Simulation summary

compound; symmetry; method; elastic tensor component C11 [GPa]; elastic tensor component C12 [GPa]; elastic tensor component C13 [GPa]; elastic tensor component C33 [GPa]; elastic tensor component C44 [GPa]; elastic tensor component C66 [GPa]
Zr4RuZn3; P4/mmm; DFT (r2SCAN); 194; 104; 103; 167; 63.9; 79.2